Calculated properties

PBE predicts that a neutral silicon vacancy defect (site 2 of 2) in SnSi₂Ge₃ in P3m1, trigonal (24-atom supercell) has a density of states within about 0.4 eV of the Fermi level of 0.232 states/eV per atom.

vdW-DF-cx predicts that Mn₂P₂As₃Br₃ in P31m, trigonal has a density of states within about 0.4 eV of the Fermi level of 0.238 states/eV per atom, a spin polarisation near the Fermi level of 23.42 % and a largest spin moment on one atom of 4.064 μB.

PBEsol gives a neutral platinum-on-iron antisite (site 2 of 2) in Fe₂Pt₃Ni₃ intermetallic in Pmm2, orthorhombic (32-atom supercell) a density of states within about 0.4 eV of the Fermi level of 0.947 states/eV per atom, a spin polarisation near the Fermi level of -42.92 %, a net spin moment of the cell of 34.1 μB and a largest spin moment on one atom of 3.043 μB.

vdW-DF-cx predicts that a neutral nickel-on-silicon antisite in orthorhombic dinickel silicide (24-atom supercell) has a density of states within about 0.4 eV of the Fermi level of 0.568 states/eV per atom.

optB88-vdW predicts that oxygen substituting for carbon (next to 3 Nb and 2 Ta) in ordered Ta₀.₅Nb₀.₅C in P6̄m2, hexagonal (6.25% O doping) has a density of states within about 0.4 eV of the Fermi level of 0.429 states/eV per atom.

r2SCAN gives gallium substituting for platinum in IrPt₄ intermetallic in I4/m, tetragonal (25% Ga doping) a density of states within about 0.4 eV of the Fermi level of 0.901 states/eV per atom.

PBE+D3(BJ) gives chlorine substituting for selenium in HfSSe in P6̄m2, hexagonal (1 out of 8) (remark: doubtful) a density of states within about 0.4 eV of the Fermi level of 0.267 states/eV per atom.

optB88-vdW predicts that a neutral Se interstitial in WVSe2Te2 in P-6m2 (24-atom cell) has a density of states within about 0.4 eV of the Fermi level of 0.417 states/eV per atom, a spin polarisation near the Fermi level of -8.94 %, a net spin moment of the cell of 1.079 μB and a largest spin moment on one atom of 0.506 μB.

PBE gives LaPd₂Ge₂ (lanthanum palladium germanide) in I4/mmm, tetragonal a density of states within about 0.4 eV of the Fermi level of 0.595 states/eV per atom.

LDA gives ZrPtSi₂ (zirconium platinum silicide) in Pmma, orthorhombic a density of states within about 0.4 eV of the Fermi level of 0.520 states/eV per atom.

PBE predicts that zirconium substituting for scandium in cubic Laves phase ScCo₂ (12.5% Zr doping) has a density of states within about 0.4 eV of the Fermi level of 1.204 states/eV per atom, a spin polarisation near the Fermi level of -41.32 %, a net spin moment of the cell of 13.21 μB and a largest spin moment on one atom of 1.046 μB.

r2SCAN predicts that Ca₃SiN in Pm3̄m, cubic has a density of states within about 0.4 eV of the Fermi level of 0.661 states/eV per atom, a shear modulus (Hill average) of 42.12 GPa, a Young's modulus (Hill average) of 103.1 GPa, an elastic constant C11 of 111.2 GPa, an elastic constant C12 of 37.70 GPa and an elastic constant C44 of 46.14 GPa.

rSCAN gives Sb substituting for S (site 2 of 3) in PtSeS in P3m1 (16.7% Sb) a density of states within about 0.4 eV of the Fermi level of 0.188 states/eV per atom.

PBE gives CoNiSi4 in P4/mmm a density of states within about 0.4 eV of the Fermi level of 0.190 states/eV per atom.

PW91 gives silver substituting for gold (next to 2 Au, 3 In and 4 Sn) in Au₄In₃Sn intermetallic in Pmm2, orthorhombic (25% Ag doping) a density of states within about 0.4 eV of the Fermi level of 0.347 states/eV per atom.

r2SCAN gives Si₃Ge₂C₇ in Cm, monoclinic a density of states within about 0.4 eV of the Fermi level of 0.106 states/eV per atom.